At the r2SCAN+rVV10 shifted to the HSE06 gap level, CdIn2Se2S2 (C2) shows a theoretical absorption onset energy minus bandgap of 0.07 eV, an E_onset (direct absorption, α = 10/μm) of 3.21 eV, a coefficient of direct absorption for 589 nm light of 0.00 per μm and an ideal solar cell efficiency for a 0.5 μm thick absorber with direct absorption only of 18.3 %.
At the r2SCAN+rVV10 shifted to the HSE06 gap level, FeSbO2At (P21/m) shows a theoretical absorption onset energy minus bandgap of 0.16 eV, an E_onset (direct absorption, α = 10/μm) of 1.85 eV and an ideal solar cell efficiency for a 0.5 μm thick absorber with direct absorption only of 23.2 %.
At the r2SCAN+rVV10 shifted to the HSE06 gap level, HgGeSe (P3m1) shows a theoretical absorption onset energy minus bandgap of 1.22 eV, an E_onset (direct absorption, α = 10/μm) of 1.90 eV, a coefficient of direct absorption for 589 nm light of 24 per μm and an ideal solar cell efficiency for a 0.5 μm thick absorber with direct absorption only of 2.1 %.
According to r2SCAN+rVV10 shifted to the HSE06 gap, C20H18N2O2S2 (P-1) has a theoretical absorption onset energy minus bandgap of 0.03 eV, an E_onset (direct absorption, α = 10/μm) of 1.99 eV and an ideal solar cell efficiency for a 0.5 μm thick absorber with direct absorption only of 23.1 %.
According to r2SCAN shifted to the HSE06 gap, CmHSe (P-6m2) has a theoretical absorption onset energy minus bandgap of 0.69 eV, an E_onset (direct absorption, α = 10/μm) of 3.49 eV, a coefficient of direct absorption for 589 nm light of 0.00 per μm and an ideal solar cell efficiency for a 0.5 μm thick absorber with direct absorption only of 4.0 %.
According to r2SCAN+rVV10 shifted to the HSE06 gap, Cs2Ce2MgSe6 (C2/m) has a theoretical absorption onset energy minus bandgap of 0.13 eV, an E_onset (direct absorption, α = 10/μm) of 2.27 eV, a coefficient of direct absorption for 589 nm light of 0.28 per μm and an ideal solar cell efficiency for a 0.5 μm thick absorber with direct absorption only of 18.6 %.
At the r2SCAN shifted to the HSE06 gap level, Ag4InF7 (P-1) shows a theoretical absorption onset energy minus bandgap of 0.38 eV, an E_onset (direct absorption, α = 10/μm) of 4.30 eV, a coefficient of direct absorption for 589 nm light of 0.17 per μm and an ideal solar cell efficiency for a 0.5 μm thick absorber with direct absorption only of 13.8 %.
According to r2SCAN+rVV10 shifted to the HSE06 gap, Cs2P3 (Fddd) has a theoretical absorption onset energy minus bandgap of 0.20 eV, an E_onset (direct absorption, α = 10/μm) of 1.95 eV, a coefficient of direct absorption for 589 nm light of 23 per μm and an ideal solar cell efficiency for a 0.5 μm thick absorber with direct absorption only of 22.1 %.
At the r2SCAN+rVV10 shifted to the HSE06 gap level, Rb2PbUTe4 (P2/m) shows a theoretical absorption onset energy minus bandgap of 0.38 eV, an E_onset (direct absorption, α = 10/μm) of 2.31 eV, a coefficient of direct absorption for 589 nm light of 1.7 per μm and an ideal solar cell efficiency for a 0.5 μm thick absorber with direct absorption only of 18.8 %.
According to r2SCAN+rVV10 shifted to the HSE06 gap, BaLaCuS3 (Cmcm) has a theoretical absorption onset energy minus bandgap of 0.47 eV, an E_onset (direct absorption, α = 10/μm) of 3.87 eV, a coefficient of direct absorption for 589 nm light of 0.00 per μm and an ideal solar cell efficiency for a 0.5 μm thick absorber with direct absorption only of 6.8 %.
At the r2SCAN shifted to the HSE06 gap + SOC level, Sr2SnBiAs (P2_1/m) shows a theoretical absorption onset energy minus bandgap of 0.43 eV, an E_onset (direct absorption, α = 10/μm) of 1.48 eV, a coefficient of direct absorption for 589 nm light of 31 per μm and an ideal solar cell efficiency for a 0.5 μm thick absorber with direct absorption only of 2.5 %.
According to r2SCAN shifted to the HSE06 gap, Tl3Cd2SbO6 (C2/m) has a theoretical absorption onset energy minus bandgap of 0.78 eV, an E_onset (direct absorption, α = 10/μm) of 2.77 eV, a coefficient of direct absorption for 589 nm light of 0.39 per μm and an ideal solar cell efficiency for a 0.5 μm thick absorber with direct absorption only of 12.3 %.
According to r2SCAN shifted to the HSE06 gap + SOC, HgInAlTe4 (I-4) has a theoretical absorption onset energy minus bandgap of 0.11 eV, an E_onset (direct absorption, α = 10/μm) of 2.33 eV, a coefficient of direct absorption for 589 nm light of 4.2 per μm and an ideal solar cell efficiency for a 0.5 μm thick absorber with direct absorption only of 27.8 %.
At the r2SCAN+rVV10 shifted to the HSE06 gap level, Ba2MnTeSe2 (Pnma) shows a theoretical absorption onset energy minus bandgap of 0.61 eV, an E_onset (direct absorption, α = 10/μm) of 3.16 eV, a coefficient of direct absorption for 589 nm light of 0.00 per μm and an ideal solar cell efficiency for a 0.5 μm thick absorber with direct absorption only of 6.0 %.
According to r2SCAN shifted to the HSE06 gap, Au2B2Se3S (C2) has a theoretical absorption onset energy minus bandgap of 0.50 eV, an E_onset (direct absorption, α = 10/μm) of 2.86 eV, a coefficient of direct absorption for 589 nm light of 0.64 per μm and an ideal solar cell efficiency for a 0.5 μm thick absorber with direct absorption only of 17.0 %.
At the r2SCAN+rVV10 shifted to the HSE06 gap level, BaOsCl6 (R-3m) shows a theoretical absorption onset energy minus bandgap of 0.03 eV, an E_onset (direct absorption, α = 10/μm) of 2.61 eV, a coefficient of direct absorption for 589 nm light of 0.00 per μm and an ideal solar cell efficiency for a 0.5 μm thick absorber with direct absorption only of 15.0 %.
According to r2SCAN shifted to the HSE06 gap, CeNCl (P4/nmm) has a theoretical absorption onset energy minus bandgap of 0.12 eV, an E_onset (direct absorption, α = 10/μm) of 2.63 eV, a coefficient of direct absorption for 589 nm light of 0.00 per μm and an ideal solar cell efficiency for a 0.5 μm thick absorber with direct absorption only of 10.2 %.
At the r2SCAN shifted to the HSE06 gap level, paracostibite (CoSbS) shows a theoretical absorption onset energy minus bandgap of 0.25 eV, an E_onset (direct absorption, α = 10/μm) of 1.86 eV, a coefficient of direct absorption for 589 nm light of 24 per μm and an ideal solar cell efficiency for a 0.5 μm thick absorber with direct absorption only of 26.6 %.
According to r2SCAN+rVV10 shifted to the HSE06 gap, C18H24Br4I2S8 (C2/m) has a theoretical absorption onset energy minus bandgap of 0.12 eV, an E_onset (direct absorption, α = 10/μm) of 1.05 eV, a coefficient of direct absorption for 589 nm light of 0.014 per μm and an ideal solar cell efficiency for a 0.5 μm thick absorber with direct absorption only of 11.7 %.
At the r2SCAN+U shifted to the HSE06 gap level, Ni5P6TeO24 (R3) shows a theoretical absorption onset energy minus bandgap of 0.00 eV, an E_onset (direct absorption, α = 10/μm) of 0.39 eV, a coefficient of direct absorption for 589 nm light of 6.5 per μm and an ideal solar cell efficiency for a 0.5 μm thick absorber with direct absorption only of 7.4 %.
According to r2SCAN shifted to the HSE06 gap + SOC, Bi2Sn2Se5 (P-3m1) has a theoretical absorption onset energy minus bandgap of 0.16 eV, an E_onset (direct absorption, α = 10/μm) of 0.88 eV, a coefficient of direct absorption for 589 nm light of 56 per μm and an ideal solar cell efficiency for a 0.5 μm thick absorber with direct absorption only of 0.6 %.
At the r2SCAN shifted to the HSE06 gap level, Na3Mg2NpS6 (C2/m) shows a theoretical absorption onset energy minus bandgap of 0.41 eV, an E_onset (direct absorption, α = 10/μm) of 2.85 eV, a coefficient of direct absorption for 589 nm light of 0.00 per μm and an ideal solar cell efficiency for a 0.5 μm thick absorber with direct absorption only of 11.6 %.
At the r2SCAN shifted to the HSE06 gap level, TlMnScS3 (Cmcm) shows a theoretical absorption onset energy minus bandgap of 0.31 eV, an E_onset (direct absorption, α = 10/μm) of 2.89 eV, a coefficient of direct absorption for 589 nm light of 0.00 per μm and an ideal solar cell efficiency for a 0.5 μm thick absorber with direct absorption only of 8.4 %.
According to r2SCAN+rVV10 shifted to the HSE06 gap, K2Ag2TiS4 (C222) has a theoretical absorption onset energy minus bandgap of 0.48 eV, an E_onset (direct absorption, α = 10/μm) of 3.39 eV, a coefficient of direct absorption for 589 nm light of 0.00 per μm and an ideal solar cell efficiency for a 0.5 μm thick absorber with direct absorption only of 4.7 %.
At the r2SCAN+U shifted to the HSE06 gap level, AcCrO4 (I41/amd) shows a theoretical absorption onset energy minus bandgap of 0.09 eV, an E_onset (direct absorption, α = 10/μm) of 4.35 eV, a coefficient of direct absorption for 589 nm light of 0.00 per μm and an ideal solar cell efficiency for a 0.5 μm thick absorber with direct absorption only of 7.9 %.
At the r2SCAN+U shifted to the HSE06 gap level, Sr4FeOsO8 (Cmmm) shows a theoretical absorption onset energy minus bandgap of 0.49 eV, an E_onset (direct absorption, α = 10/μm) of 2.78 eV, a coefficient of direct absorption for 589 nm light of 0.00 per μm and an ideal solar cell efficiency for a 0.5 μm thick absorber with direct absorption only of 7.8 %.
According to r2SCAN+rVV10 shifted to the HSE06 gap, K2VSeS2 (P-1) has a theoretical absorption onset energy minus bandgap of 0.19 eV, an E_onset (direct absorption, α = 10/μm) of 2.96 eV, a coefficient of direct absorption for 589 nm light of 0.00 per μm and an ideal solar cell efficiency for a 0.5 μm thick absorber with direct absorption only of 15.2 %.
At the r2SCAN+rVV10 shifted to the HSE06 gap level, Sb2TeS2 (C2/m) shows a theoretical absorption onset energy minus bandgap of 0.03 eV, an E_onset (direct absorption, α = 10/μm) of 1.79 eV, a coefficient of direct absorption for 589 nm light of 22 per μm and an ideal solar cell efficiency for a 0.5 μm thick absorber with direct absorption only of 29.3 %.
According to r2SCAN shifted to the HSE06 gap, Sr3OsN3 (P6_3/m) has a theoretical absorption onset energy minus bandgap of 0.17 eV, an E_onset (direct absorption, α = 10/μm) of 0.59 eV, a coefficient of direct absorption for 589 nm light of 25 per μm and an ideal solar cell efficiency for a 0.5 μm thick absorber with direct absorption only of 1.8 %.
According to r2SCAN shifted to the HSE06 gap, AgSeH (Ama2) has a theoretical absorption onset energy minus bandgap of 0.03 eV, an E_onset (direct absorption, α = 10/μm) of 2.79 eV, a coefficient of direct absorption for 589 nm light of 2.9 per μm and an ideal solar cell efficiency for a 0.5 μm thick absorber with direct absorption only of 30.3 %.
At the r2SCAN+U shifted to the HSE06 gap level, ZnCrAs2O7 (P21/c) shows a theoretical absorption onset energy minus bandgap of 0.79 eV, an E_onset (direct absorption, α = 10/μm) of 5.90 eV, a coefficient of direct absorption for 589 nm light of 0.00 per μm and an ideal solar cell efficiency for a 0.5 μm thick absorber with direct absorption only of 7.1 %.
According to r2SCAN+rVV10 shifted to the HSE06 gap, C17H17ClN2O2 (Pc) has a theoretical absorption onset energy minus bandgap of 0.04 eV, an E_onset (direct absorption, α = 10/μm) of 3.08 eV, a coefficient of direct absorption for 589 nm light of 0.00 per μm and an ideal solar cell efficiency for a 0.5 μm thick absorber with direct absorption only of 3.4 %.